Calculated properties

compound  symmetry  case  method  remark  VBM depth below vacuum [eV]
CuAgGeSe3  Cc  (0 1 0) surface, 12.1 Å film  r2SCAN+D3(BJ)  -  5.2
potassium lead tin selenide (K2PbSn2Se4)  C2/m  (0 1 0) surface, 6.2 Å film  HSE06  -  4.8
HfGeO4  P4/nbm  (100) surface, 7.6 Å film  r2SCAN+D3(BJ)-ATM  -  7.8
In4PAs3  Cm  (0 1 0) surface, 4.3 Å film  PBEsol  -  5.2
hafnium titanium sulfide (HfTiS4)  -  2D sheet  PBEsol  -  6.0
ullmannite-type IrSbS  -  (0 0 1) surface, 15.1 Å film  HSE06  -  5.4
zinc molybdenum fluoride (ZnMoF6)  -  2D sheet  HSE06  -  7.8
magnesium zinc oxide (MgZn2O3)  C222_1  (1 1 0) surface, 12.9 Å film  HSE06  -  7.0
magnesium vanadium oxide (MgV2O6)  C2/c  (0 0 1) surface, 8.1 Å film  r2SCAN+rVV10  -  8.6
Rh2LaB2N  I4/mmm  (1 0 0) surface, 3.9 Å film  r2SCAN+rVV10  -  4.0
Na2Cu2ZrS4  C2/m  (010) surface, 7.4 Å film  r2SCAN  -  5.0
zinc zirconium fluoride (Zn2ZrF8)  C2/m  (0 0 1) surface, 12.8 Å film  HSE06  -  9.9
CsScMnBr6  P312  (11-20) surface, 13.6 Å film  HSE06  -  7.3
tin mercury selenide (SnHg3Se4)  I-42m  (1 0 0) surface, 15.7 Å film  PBEsol  -  4.6
strontium oxide (SrO2)  Cmcm  (1 0 0) surface, 5.2 Å film  PBEsol  -  4.0
PbO  P63mc  sheet, 1 layer  r2SCAN+rVV10  -  4.9
cadmium arsenide (CdAs2)  P4_12_12  (0 0 1) surface, 20.6 Å film  LDA  -  4.8
magnesium zinc sulfide (MgZnS2)  I-42d  (1 1 0) surface, 7.8 Å film  r2SCAN  -  6.5
Bi2AgO3F  P2_1/m  (0 1 0) surface, 7.1 Å film  r2SCAN  -  5.2
indium zirconium chloride (In2ZrCl6)  C2/m  (0 0 1) surface, 11.5 Å film  SOGGA  -  6.6
Pb4STe3  C2/m  (1 0 0) surface, 21.8 Å film  PBEsol  -  5.1
A-type La2O3  -  (10-11) surface, 8.9 Å film  LDA  -  2.7
lithium barium niobium nitride (Li3Ba2NbN4)  C2/c  (0 0 1) surface, 19.1 Å film  r2SCAN+SOC  -  3.1
ZrP2O6F2  -  neutral V_F in a sheet, 33-atom cell  TASK  doubtful  6.6
ScYCSe  R3m  (11-20) surface, 3.6 Å film  PBEsol  -  3.7
Ca2Ge3O8  C2/m  (1 1 0) surface, 10.3 Å film  r2SCAN+D3(BJ)-ATM  -  6.8
rubidium palladium hydride (Rb2PdH2)  I4/mmm  (0 0 1) surface, 6.3 Å film  r2SCAN  -  1.8
ZnCd3S3Te  P3m1  (11-20) surface, 4.1 Å film  r2SCAN  -  6.2
Sb2SeTe2  P2_1/m  2D sheet, 1 layer  HSE12s  -  5.5
Mg3S2Se  Immm  (0 1 0) surface, 10.6 Å film  r2SCAN+D4  -  5.4
Zn2MgSSe2  Imm2  (0 1 0) surface, 10.0 Å film  PBEsol  -  5.8
NbSeSI2  P-1  2D sheet, 2 layers  HSE06+D3  -  5.8